DFT results

Compound; Symmetry; Case; Method; ⁶⁷Zn electric quadrupole coupling e²qQ/h [MHz]; Local spin population from Voronoi analysis [electrons]
wurtzite ZnO; P63mc; Li on Zn's site next to a vacancy of Zn, charge -2, spin 1/2, about C1 symmetry, nucleus: Zn with 4 O at 1.93 to 1.98 Å, 1.97 Å from the atom with the most spin; r2SCAN on HSE06 geometries; 7.26; 0.015